We ran rev-vdW-DF2 on splitting of chemisorbed SiH3CH3 into adsorbed SiH2CH3 and a hydrogen adatom on Si-terminated C54-type TiSi2(111) (remark: this method missed its lab check; only an estimate, as no saddle converged) and found that its activation barrier relative to the adsorbed reactant is 0.03 eV and its E_TS relative to the gas-phase reactant is -0.40 eV.
When the point defect F_O in o-HfO2 (space group #29) (charge 0, spin 1/2, on the O site with 3 Hf at a mean 2.10 Å, about C1 symmetry, nucleus: Hf with 6 O at 2.06 to 2.38 Å and 1 F at 2.19 Å, with the most spin) is calculated with r2SCAN on HSE06 geometries (remark: hardly checked against measurements for such a metal; this charge is never the stable one; the electron may be partly the host's own; the orbital term is left out, and may be large; the isotropic part lacks core polarization), the ¹⁷⁷Hf isotropic hyperfine parameter a_iso is -12.6 MHz and the ¹⁷⁷Hf dipolar HFC A_dip (A∥ = A_iso + 2A_dip) is 5.07 MHz.
We ran r2SCAN on an O atom (bonded to 2 In and 2 Zn; 3.28 Å from the defect) at interstitial H (charge -1; as H on metal; nearest metals Zn at 1.6 Å, Zn at 1.7 Å, Zn at 2.7 Å, Zn at 2.8 Å and In at 2.8 Å) in amorphous oxide of In and Zn in the atomic ratio 1:5 (remark: such values missed their lab check; a learned potential made the glass; usually not the lowest form at this charge) and found that its ¹⁷O QCC (C_Q) is 1.79 MHz and its η_Q is 0.22.
We ran RPBE ΔSCF on r2SCAN+rVV10 geometries on an S atom (in O2S; bonded to 2 O) of reacted SO2Cl2 (split into O2S (on Cu) and 2 × Cl (on Cu)) on Cu(111) (clean surface) (adsorption density 1.14 nm⁻²) (remark: not checked against measurements; other products may be lower) and found that its work-function-corrected S 2p3/2 BE shift (adsorbate-free surface Φ added) relative to S coordinated by 2 O and 2 Cl in gas-phase SO2Cl2 is -7.24 eV.
When a Cl atom (in Cl3MoO; bonded to Mo) of reacted MoOCl4 (split into Cl3MoO (on O and Ru) and Cl (on Ru)) on Ru(0001) with one hcp-bound O atom per four top-layer Ru atoms (2×2 periodicity) (adsorption density 0.99 nm⁻²) is calculated with PBEsol ΔSCF on r2SCAN+rVV10 geometries (remark: its lab check passed, but had no case like this; other products may be lower), the binding energy E_b of the chlorine 2p3/2 level with respect to the Fermi energy after calibration to one experimental line is 197.60 eV.
When a surface Ti atom (bonded to 5 O, and to F of the adsorbate; 0.7 Å below the adsorbate-free surface's top heavy atom; one of 2 alike) beside reacted MoF6 (split into F5Mo (on O and Ti) and F (on Ti)) on bare anatase TiO2(101) (coverage 0.86 per nm²) is calculated with PBEsol ΔSCF on r2SCAN+rVV10 geometries (remark: its lab check passed, but had no case like this; other products may be lower; less sure for a transition metal in a compound), the ΔE_B(Ti 2p3/2) relative to the substrate line is -0.03 eV.
We ran CCSD(T)//ωB97X-D3(BJ) on dissociative electron attachment to gas-phase POI2 yielding POI⁻ + I (remark: not checked against measurements) and found that its 0 K thermochemical threshold energy is -1.22 eV.
We ran PBEsol + Boltzmann transport with a constant mean free path on monoclinic intermetallic PdBi (space group #14) (at the r2SCAN equilibrium geometry, lattice constants ordered a < c < b) (remark: not checked against measurements) and found that its transverse orbital magnetoresistance Δρ/ρ at Bλ = 100 T nm (averaged over three axes) is 3.6 %, its transverse orbital magnetoresistance Δρ/ρ at Bλ = 1000 T nm (averaged over three axes) is 63 %, its orbital Δρ/ρ (B ∥ I, three-axis average, Bℓ = 100 T nm) is 1.9 % and its orbital Δρ/ρ (B ∥ I, three-axis average, Bℓ = 1000 T nm) is 32 %.
We ran r2SCAN on r2SCAN+rVV10 geometries on an Al atom (bonded to Cl, and to O of the surface) of intact adsorbed AlCl on hydroxyl-covered (0001) face of alpha-Al2O3 bearing 15.3 bridged OH groups per square nanometre (adsorption density 0.73 nm⁻²) (remark: partly dissociated, with a bond stretched by over 18%) and found that its net Bader charge of the aluminum atom in the ground state is 0.95 e, its Bader atomic charge q(Al) in the core-hole final state, hole charge counted is 1.38 e and its Bader electrons gained by the adsorbate upon core-hole creation (overestimates the charge transfer) is 0.36.
When an O atom (neighbours Ga at 1.85 Å (which has 5 O), Ga at 1.86 Å (5 O), Zn at 1.99 Å (4 O); 2.82 Å from the defect) at an O vacancy (charge +1; the missing O was bonded to 2 Ga and 2 Zn; nearest metals Ga at 1.8 Å, Zn at 2.0 Å, Zn at 2.2 Å, Ga at 2.3 Å and Ga at 3.2 Å) in amorphous oxide of Ga and Zn in the atomic ratio 5:1 is calculated with r2SCAN (remark: a learned potential made the glass; this form is never the stable one in HSE06), the s-orbital spin population in the atom's PAW sphere is 0.010 electrons and the p-projected spin density integrated over the atomic PAW sphere is 0.071 electrons.
We ran r2SCAN on Na+Ga co-substituted ZnO in the zinc blende structure (cation site fractions: Na 25%, Ga 25%) (zero stress, one Zn24Na12Ga12O48 special quasirandom structure (SQS)) (remark: not checked against measurements) and found that its energy relative to the wurtzite phase is 31.8 meV per formula unit.
We ran LC-ωPBE-D3(BJ)/SMD//B3LYP-D4 on the Si–N bond-breaking reaction between H3PO4 and Si(NH2)2F-NHSiH3 (silicon nitride in the cluster approximation) under aqueous conditions (4 additional explicit water molecules, 1 M etchant, associative mechanism) (remark: this method missed its lab check) and found that its complexation free energy at 25 °C (reactant complex minus separated reactants) is 2.2 kJ mol⁻¹, its G(TS1) − G(separated reactants) for Si–O formation at 25 °C is 5.6 kJ mol⁻¹, its Gibbs free energy at 25 °C of adduct intermediate Int1 referenced to the infinitely separated reactants is -38.7 kJ mol⁻¹, its Gibbs free energy of TS2 (2 H transfers) relative to the separated reactants at 25 °C is -19.5 kJ mol⁻¹, its Gibbs energy ΔG of the 2nd intermediate (addition complex) relative to the infinitely separated reactants at 25 °C is -66.0 kJ mol⁻¹ and its Gibbs energy of the third activated complex (Si-O bond forming) minus the summed Gibbs energies of the individual reactants at 25 °C is -40.5 kJ mol⁻¹.